Computed values

According to r2SCAN+rVV10, cubic Al(111) grown on rhombohedral NdAlO3(10-11) (remark: this method failed a lab check: work of separation) has a work of separation of 1.10 J/m². According to r2SCAN+rVV10 with HSE06 band edges, I4/mmm Ba2HfS4(001) on Fm-3m SrSe(100) has a valence offset (film less substrate) of -0.369 eV and a conduction offset (film less substrate) of -1.69 eV. According to r2SCAN+rVV10, hexagonal Nb2AlC(0001) grown on cubic NiAl(111) has a work of separation of 4.49 J/m², a shortest distance across of 2.39 Å and a contact potential of 0.449 eV. According to r2SCAN+rVV10 with HSE06 band edges, rhombohedral NiBr2(0001) on top of hexagonal MoSe2(0001) has a valence offset (film less substrate) of -1.83 eV and a conduction offset (film less substrate) of 0.0474 eV. At the r2SCAN+rVV10 level, an InOBr/GaSe van der Waals heterostructure shows a binding energy of 10.4 meV/Å², a spacing of 3.46 Å and an interface dipole of 0.000404 eV. According to r2SCAN+rVV10, orthorhombic Pd3S(110) grown on cubic MgCu2(100) has a work of separation of 3.31 J/m², a shortest distance across of 2.27 Å and a contact potential of 1.22 eV. According to r2SCAN+rVV10, cubic Au(111) grown on hexagonal Si3N4(10-10) has a shortest distance across of 2.20 Å and an interface dipole of -1.46 eV. At the r2SCAN+rVV10 level, hexagonal Mg(0001) grown on tetragonal TaO2(100) shows a work of separation of 1.12 J/m², a shortest distance across of 1.98 Å and a contact potential of -0.784 eV. According to r2SCAN+rVV10 with HSE06 band edges, hexagonal PbI2(0001) [4H polytype] on top of cubic CdTe(111)B has a valence offset (film less substrate) of -1.72 eV and a conduction offset (film less substrate) of -0.811 eV. At the r2SCAN+rVV10 level, C2/c Pd5B2(201) on R-3m TlSbTe2(0001) (remark: this method failed a lab check: work of separation) shows a work of separation of 1.38 J/m². According to r2SCAN+rVV10 with HSE06 band edges, trigonal GeO2(01-11) on top of cubic In2O3(100), fit 2 has a valence offset (film less substrate) of -2.03 eV and a conduction offset (film less substrate) of 0.798 eV. According to r2SCAN+rVV10, tetragonal YSi2(001) grown on orthorhombic ZrGeTe4(010) (remark: this method failed a lab check: work of separation) has a work of separation of 0.323 J/m². At the r2SCAN+rVV10 level, tetragonal In(110) grown on tetragonal Nb5Te4(100), fit 4 shows a work of separation of 0.828 J/m², a shortest distance across of 2.96 Å and a contact potential of 0.0600 eV. At the r2SCAN+rVV10 with HSE06 band edges level, PdS2 on SnSe (remark: this method failed a lab check: barrier for holes) shows a hole barrier from the lower sheet into the upper of 1.35 eV. According to r2SCAN+rVV10, trigonal PtSe2(0001) grown on trigonal La2O2Se(01-11) has a shortest distance across of 3.02 Å and an interface dipole of 0.561 eV. At the r2SCAN+rVV10 level, cubic FeSi(100) grown on rhombohedral AgScO2(01-12) shows a work of separation of 1.80 J/m², a shortest distance across of 1.74 Å and an interface dipole of 0.768 eV. According to DFT (r2SCAN), In3Ni on amorphous SiO2 (remark: a learned potential made the glass) has an effective work function of 4.10 eV, a work function of the parted electrode of 4.07 eV and a unrelaxed work of separation of 0.095 J/m². At the r2SCAN+rVV10 level, cubic MgAu(110) grown on tetragonal HfSiS(001) shows a work of separation of 0.703 J/m², a shortest distance across of 2.53 Å and a contact potential of -0.526 eV. At the r2SCAN+rVV10 level, Pmmn Cu3Al(100) on R3m BaTiO3(11-20) (remark: this method failed a lab check: work of separation) shows a work of separation of 1.02 J/m². According to r2SCAN+rVV10 with HSE06 band edges, a WSi2N4/WSeTe van der Waals heterostructure has an electron barrier from the lower sheet into the upper of 0.141 eV. At the r2SCAN+rVV10 level, tetragonal CuAl2(110) grown on tetragonal MoO2(101), fit 2 shows a work of separation of 2.30 J/m² and a shortest distance across of 1.79 Å. According to r2SCAN+rVV10 with HSE06 band edges, orthorhombic BaTiO3(010) on top of cubic SrTiO3(110), fit 2 has a valence offset (film less substrate) of -0.0876 eV and a conduction offset (film less substrate) of 0.0923 eV. Measurements on the interface of SrTiO3 with BaTiO3 find a valence band offset of 0 eV (in size). At the r2SCAN+rVV10 level, HfNBr on GaGeTe shows a binding energy of 13.0 meV/Å², a spacing of 3.65 Å and an interface dipole of -0.0917 eV. At the DFT (r2SCAN) level, SiGe(110) covered by Ca5Ge3 shows an interface energy of 0.344 J/m². According to r2SCAN+rVV10, rhombohedral In5Cl9(10-11) grown on tetragonal HfGeO4(112) has a work of separation of 0.713 J/m², a shortest distance across of 2.08 Å and an interface dipole of -0.432 eV. According to r2SCAN+rVV10, orthorhombic Y3Ge5(010) grown on orthorhombic TiSi(001) has a work of separation of 1.83 J/m², a shortest distance across of 2.42 Å and a contact potential of -0.361 eV. According to r2SCAN+rVV10, monoclinic Nb2Se(001) grown on hexagonal Ru(10-10) has a work of separation of 2.91 J/m², a shortest distance across of 2.40 Å and a contact potential of -1.27 eV. According to r2SCAN+rVV10 with HSE06 band edges, Pn-3m SiC2N4(110) on P42/mnm SnO2(100), fit 3 has a valence offset (film less substrate) of 1.06 eV and a conduction offset (film less substrate) of 3.77 eV. According to a dielectric-dependent hybrid + SOC, β-AlIn0.25Ga0.75O3/β-Al0.5Ga1.5O3 on β-Al0.5Ga1.5O3(−201) has an electron barrier from the first layer into the second of -0.277 eV, a calculated first layer's gap of 5.80 eV and a calculated second layer's gap of 5.55 eV. According to r2SCAN+rVV10 with HSE06 band edges, monoclinic Lu2SiO5(11-1) on top of orthorhombic Ca2Sn(100) has a valence offset (film less substrate) of -5.25 eV and a conduction offset (film less substrate) of 0.882 eV. According to r2SCAN+rVV10 with HSE06 band edges, a hexagonal Ti3SiC2(0001) contact to orthorhombic BaCO3(100) (remark: this method failed a lab check: a barrier's change between two metals on one substrate) has an electron barrier of 2.01 eV and a hole barrier of 4.25 eV. At the r2SCAN+rVV10 level, tetragonal SnO(001) grown on tetragonal PbTiO3(210) shows a work of separation of 0.601 J/m², a shortest distance across of 2.87 Å and an interface dipole of -0.174 eV.